Co1 Ni3 Pt1 (11$\bar{2}$0) [R3m], slab thickness = 7.7 Å
functional: HSEsol
electronic DOS in a window of about ±0.2 eV centered on the Fermi energy: 0.222 states/eV per atom
spin polarization near E$_{F}$: -10.60 %
largest single-site spin moment (m$_{max}$): 2.218 μB

Cr1 Ir4 (001) [I4/m], slab thickness = 9.4 Å
functional: DFT (r2SCAN)
electronic DOS in a window of about ±0.2 eV centered on the Fermi energy: 0.944 states/eV per atom
spin polarization near E$_{F}$: 18.78 %
largest single-site spin moment (m$_{max}$): 3.454 μB

Cs3CdBr5 [I4/mcm], Al substituting for Cd, 1 in 4
functional: hybrid DFT (HSE06)
ΔE$_{sub}$: 1.15 eV

La1 Se2 (001) [P2$_{1}$/c], slab thickness = 12.6 Å
functional: hybrid DFT (HSE06)
computed smallest valence-to-conduction band gap at the same k-point: 1.824 eV

Co3 Nb4 [P6/mmm]
functional: HISS
computed bandgap: 0.00 eV

ordered In$_{0.8}$Al$_{0.2}$As (100) [I$\bar{4}$], slab thickness = 9.5 Å
functional: DFT (r2SCAN)
IP: 4.79 eV

Ga6 N1 P5 [C222], neutral vacant Ga site (Va$_\text{Ga}$) (next to 1 N), supercell size: 24 atoms, reference: pure elements
functional: MACE-MPA-0 (machine-learned potential)
formation enthalpy: 2.79 eV

kesterite-type Cu$_{2}$ZnGeTe$_{4}$, Cd-for-Zn substitution (Cd$_\text{Zn}$), 1 out of 4
functional: optB88-vdW
remark: doubtful: it includes the strain energy of another functional's geometry
ΔE$_{sub}$: 0.19 eV

Mg6YAg4 [P-6m2], neutral Ag vacancy (9-fold site), 33-atom cell, from the pure elements
functional: TPSS
remark: doubtful: it includes the strain energy of another functional's geometry
formation enthalpy: 0.45 eV

Ag1 Au7 Sb2 Sn2 [C2/m], neutral vacant Au site (Va$_\text{Au}$) (12-fold site), cell size N$_{atoms}$ = 24
functional: DFT (PBEsol)
electronic DOS in a window of about ±0.4 eV centered on the Fermi energy: 0.419 states/eV per atom

Sr12Ag3Pt [R-3]
functional: MACE-MPA-0 (machine-learned potential)
G$_{Hill}$: 7.88 GPa
VRH-averaged elastic modulus E: 20.21 GPa
maximum phonon frequency at Γ (simulation cell): 124.3 cm-1
mixing energy relative to Sr$_{3}$Pt and Sr$_{3}$Ag in the R$\bar{3}$c structure: -4.123 meV atom⁻¹
Poisson's ratio (Voigt–Reuss–Hill average): 0.282
longitudinal wave speed c$_{L}$ in a polycrystal: 2.706 km s⁻¹

ordered Hf$_{0.5}$Ti$_{0.5}$NiSi [R3m], neutral vacant Si site (Va$_\text{Si}$) (4-fold site), supercell size: 24 atoms, reference: pure elements
functional: SevenNet-l3i5 (machine-learned potential)
formation enthalpy: 3.31 eV

Pb3SSeTe [P21/m], (010) surface, 8.7 Å film
functional: hybrid DFT (HSE06)
γ$_{surf}$: 0.22 J/m2

Rb1 S2 Sc1 (11$\bar{2}$0) [R$\bar{3}$m], slab thickness = 9.5 Å
functional: DFT (LDA)
computed bandgap: 1.48 eV

Co1 Ni1 Pt2 [Pmm2]
functional: PET-OMat-S (machine-learned potential)
wavenumber of the lowest-lying optical phonon at the Brillouin zone centre (negative if imaginary): 90.72 cm-1

MnPd5Si [P4/mmm], neutral Mn-on-Si antisite, 28-atom cell
functional: DFT (r2SCAN)
average outward displacement of the defect's nearest neighbors: 0.071 Å
largest atomic shift in the host crystal: 0.071 Å